Simulation summary

compound & space group & system & method & result \\
\hline
Al9P & Pm & - & r²SCAN & mass density 2.58 g/cm3; decomposition energy ΔE_d (compound minus competing phases) 144 meV/atom; atomization energy per atom 3.58 eV per atom; DOS at the Fermi level 0.28 per eV per atom \\
Cd2Sc2O5 & Pmn21 & - & r²SCAN & cell volume per atom 13.0 Å3/atom \\
Pd4NiCoSi3 & Amm2 & - & GGA-PBEsol & modulus of rigidity (G) 42 GPa; modulus of elasticity in tension 117 GPa \\
Co3Rh5 & P63/mmc & double counting: fixed, bands: r2scan, kelvin: 600 & r2SCAN+DMFT at 600 K with a fixed double counting, paramagnetic & paramagnetic DMFT band gap 0.0 eV; largest persistent on-site moment along one axis in the paramagnetic DMFT solution 0.94 μB; maximum DMFT instantaneous local moment √⟨m_z²⟩ 1.71 μB \\